Task: estimate the PET-OMat-S (machine-learned potential) result for CePtSi (I41md).
Answer: energy of formation -1.10 eV/atom